HoAuO3 (space group P21/m) by r2SCAN shifted to the HSE06 gap → RI (long-wavelength limit) 2.33, electronic dielectric constant 5.42, real part of the complex refractive index at 589 nm 2.43, birefringence Δn at long wavelengths 0.339, birefringence at a wavelength of 589 nm 0.382, photon energy at which the direct absorption coefficient reaches 1 μm⁻¹ 3.02 eV